{"formula": "self-diffusion along the symmetrical Σ9 (114)[1-10] tilt boundary in face-centered cubic gold", "xc": "r²SCAN", "remark": "this method missed its lab check", "formation energy of the Au vacancy [eV]": 0.41, "formation energy of the Au self-interstitial [eV]": 1.18}